Formula  Case  Theory  Remark  Result
amorphous In-Zn oxide (In:Zn = 2:1)  O atom (bonded to 3 In; 1.73 Å from the defect) at interstitial H (charge -1; as a hydroxyl; nearest metals Zn at 2.4 Å, In at 2.8 Å, In at 2.9 Å, In at 3.0 Å and In at 3.1 Å)  r2SCAN meta-GGA  not checked against measurements; a learned potential made the glass; metals trap two of the electrons, and in HSE06 such forms are almost never as stable as charge +1; without the cell's charged background, about 0.2 eV higher per unit of positive charge; with the core hole its sign may differ  O 1s BE shift (initial state only) vs. mean O BE of the defect-free film -0.08 eV; O 1s binding energy shift in the initial-state approximation, relative to the same atom without the defect 0.32 eV
amorphous gallium zinc oxide with an atomic Ga:Zn ratio of 2:1  O atom (bonded to 3 Ga and 1 Zn; 3.75 Å from the defect) at interstitial H (charge -1; as a hydroxyl; nearest metals Ga at 2.5 Å, Zn at 2.5 Å, Zn at 2.5 Å, Zn at 2.6 Å and Ga at 2.7 Å)  r2SCAN meta-GGA  not checked against measurements; a learned potential made the glass; metals trap two of the electrons; includes a lasting rearrangement of the glass; without the cell's charged background, about 0.2 eV higher per unit of positive charge; with the core hole its sign may differ  O 1s BE shift (initial state only) vs. mean O BE of the defect-free film 0.29 eV; O 1s binding energy shift in the initial-state approximation, relative to the same atom without the defect 0.07 eV
amorphous indium gallium oxide with an atomic In:Ga ratio of 1:5  O atom (bonded to 1 In and 2 Ga; 3.63 Å from the defect) at interstitial H (charge -1; as a hydroxyl; nearest metals Ga at 2.6 Å, In at 2.7 Å, Ga at 2.8 Å, Ga at 2.9 Å and Ga at 3.2 Å)  r2SCAN meta-GGA  not checked against measurements; a learned potential made the glass; metals trap two of the electrons, and in HSE06 such forms are almost never as stable as charge +1; includes a lasting rearrangement of the glass; without the cell's charged background, about 0.2 eV higher per unit of positive charge; with the core hole its sign may differ  O 1s BE shift (initial state only) vs. mean O BE of the defect-free film 0.30 eV; O 1s binding energy shift in the initial-state approximation, relative to the same atom without the defect 0.01 eV
amorphous Ga-Zn oxide (Ga:Zn = 1:5)  O atom (bonded to 1 Ga and 2 Zn; 3.88 Å from the defect) at interstitial H (charge +1; as a hydroxyl; nearest metals Zn at 2.4 Å, Zn at 2.4 Å, Zn at 2.5 Å, Zn at 2.5 Å and Zn at 2.7 Å)  r2SCAN meta-GGA  not checked against measurements; a learned potential made the glass; without the cell's charged background, about 0.2 eV higher per unit of positive charge; with the core hole its sign may differ  O 1s BE shift (initial state only) vs. mean O BE of the defect-free film -0.04 eV; O 1s binding energy shift in the initial-state approximation, relative to the same atom without the defect 0.12 eV
amorphous oxide with a metal composition of In:Ga:Zn = 1:4:1  O atom (bonded to 1 In and 3 Ga; 3.05 Å from the defect) at interstitial H (charge -1; as a hydroxyl; nearest metals Ga at 2.4 Å, Ga at 2.6 Å, Zn at 2.7 Å, Ga at 2.8 Å and In at 3.0 Å)  r2SCAN meta-GGA  not checked against measurements; a learned potential made the glass; it may ionize in a larger cell; metals trap two of the electrons, and in HSE06 such forms are almost never as stable as charge +1; without the cell's charged background, about 0.2 eV higher per unit of positive charge; with the core hole its sign may differ  O 1s BE shift (initial state only) vs. mean O BE of the defect-free film -0.09 eV; O 1s binding energy shift in the initial-state approximation, relative to the same atom without the defect -0.01 eV
amorphous In-Ga-Zn oxide (In:Ga:Zn = 3:1:1)  O atom (bonded to 3 In and 1 Ga; 2.72 Å from the defect) at an O vacancy (charge +2; the missing O was bonded to 3 In; nearest metals In at 2.2 Å, In at 2.5 Å, In at 3.1 Å, Ga at 3.5 Å and In at 3.5 Å)  r2SCAN meta-GGA  not checked against measurements; a learned potential made the glass; without the cell's charged background, about 0.2 eV higher per unit of positive charge; with the core hole its sign may differ  O 1s BE shift (initial state only) vs. mean O BE of the defect-free film 0.79 eV; O 1s binding energy shift in the initial-state approximation, relative to the same atom without the defect 0.58 eV
amorphous oxide with a metal composition of In:Ga:Zn = 1:3:6  O atom (bonded to 1 In, 1 Ga and 2 Zn; 2.34 Å from the defect) at an O vacancy holding one H (charge +1; as H on metal; the missing O was bonded to 1 Ga and 3 Zn; nearest metals Zn at 1.6 Å, Ga at 2.3 Å, Zn at 2.5 Å, Ga at 3.0 Å and Zn at 3.2 Å)  r2SCAN meta-GGA  not checked against measurements; a learned potential made the glass; without the cell's charged background, about 0.2 eV higher per unit of positive charge; with the core hole its sign may differ  O 1s BE shift (initial state only) vs. mean O BE of the defect-free film 0.67 eV; O 1s binding energy shift in the initial-state approximation, relative to the same atom without the defect 0.51 eV
amorphous indium zinc oxide with an atomic In:Zn ratio of 1:3  O atom (bonded to 1 In and 3 Zn; 3.68 Å from the defect) at an O vacancy (charge +2; the missing O was bonded to 1 In and 3 Zn; nearest metals Zn at 2.1 Å, Zn at 2.1 Å, In at 2.5 Å, Zn at 2.8 Å and In at 3.3 Å)  r2SCAN meta-GGA  not checked against measurements; a learned potential made the glass; without the cell's charged background, about 0.2 eV higher per unit of positive charge; with the core hole its sign may differ  O 1s BE shift (initial state only) vs. mean O BE of the defect-free film 0.07 eV; O 1s binding energy shift in the initial-state approximation, relative to the same atom without the defect 0.07 eV
amorphous indium zinc oxide with an atomic In:Zn ratio of 1:1  O atom (bonded to 2 In and 2 Zn; 3.66 Å from the defect) at an O vacancy with one H 2.3 Å away (charge -1; as H on metal; the missing O was bonded to 1 In and 3 Zn; the metals nearest to the vacant site are In at 1.9 Å, Zn at 2.0 Å, Zn at 2.2 Å, Zn at 2.2 Å and In at 3.0 Å)  r2SCAN meta-GGA  not checked against measurements; a learned potential made the glass; it may ionize in a larger cell; metals trap two of the electrons, and in HSE06 such forms are almost never as stable as charge +1; without the cell's charged background, about 0.2 eV higher per unit of positive charge; with the core hole its sign may differ  O 1s BE shift (initial state only) vs. mean O BE of the defect-free film 0.46 eV; O 1s binding energy shift in the initial-state approximation, relative to the same atom without the defect 0.05 eV
amorphous Ga-Zn oxide (Ga:Zn = 1:2)  O atom (neighbours Ga at 1.83 Å (which has 4 O), Ga at 1.87 Å (4 O), Zn at 2.03 Å (4 O)), defect-free, quenched sample 6  r2SCAN meta-GGA  not checked against measurements; a learned potential made the glass  O 1s BE shift (initial state only) vs. mean O BE of the defect-free film 0.45 eV
amorphous gallium zinc oxide with an atomic Ga:Zn ratio of 1:1  O atom (bonded to 1 Ga and 2 Zn; 3.21 Å from the defect) at interstitial H (charge -1; as H on metal; nearest metals Ga at 1.6 Å, Zn at 1.7 Å, Zn at 2.7 Å, Ga at 2.7 Å and Ga at 3.2 Å)  r2SCAN meta-GGA  not checked against measurements; a learned potential made the glass; usually not the lowest form at this charge; includes a lasting rearrangement of the glass; without the cell's charged background, about 0.2 eV higher per unit of positive charge; with the core hole its sign may differ  O 1s BE shift (initial state only) vs. mean O BE of the defect-free film -0.58 eV; O 1s binding energy shift in the initial-state approximation, relative to the same atom without the defect 0.16 eV
non-crystalline Ga2O3  O atom (bonded to 3 Ga; 3.46 Å from the defect) (the higher in shift of 2 such) at interstitial H (charge +1; as a hydroxyl; nearest metals Ga at 2.3 Å, Ga at 2.3 Å, Ga at 2.5 Å, Ga at 2.5 Å and Ga at 3.1 Å)  r2SCAN meta-GGA  not checked against measurements; a learned potential made the glass; without the cell's charged background, about 0.2 eV higher per unit of positive charge; with the core hole its sign may differ  O 1s BE shift (initial state only) vs. mean O BE of the defect-free film 0.72 eV; O 1s binding energy shift in the initial-state approximation, relative to the same atom without the defect -0.07 eV
amorphous oxide with a metal composition of In:Ga:Zn = 5:1:3  O atom (bonded to 3 In and 1 Zn; 2.24 Å from the defect) at interstitial H (charge -1; as H on metal; nearest metals In at 1.8 Å, In at 2.0 Å, Zn at 2.5 Å, Zn at 2.7 Å and In at 2.9 Å)  r2SCAN meta-GGA  not checked against measurements; a learned potential made the glass; usually not the lowest form at this charge; without the cell's charged background, about 0.2 eV higher per unit of positive charge; with the core hole its sign may differ  O 1s BE shift (initial state only) vs. mean O BE of the defect-free film 0.17 eV; O 1s binding energy shift in the initial-state approximation, relative to the same atom without the defect -0.20 eV
amorphous gallium zinc oxide with an atomic Ga:Zn ratio of 5:1  O atom (bonded to 3 Ga; 2.09 Å from the defect) at an O vacancy holding two H (charge 0; as two H on metals; the missing O was bonded to 3 Ga; nearest metals Ga at 1.7 Å, Ga at 1.9 Å, Ga at 2.0 Å, Ga at 3.2 Å and Zn at 3.2 Å)  r2SCAN meta-GGA  not checked against measurements; a learned potential made the glass; includes a lasting rearrangement of the glass; with the core hole its sign may differ  O 1s BE shift (initial state only) vs. mean O BE of the defect-free film 0.01 eV; O 1s binding energy shift in the initial-state approximation, relative to the same atom without the defect 0.53 eV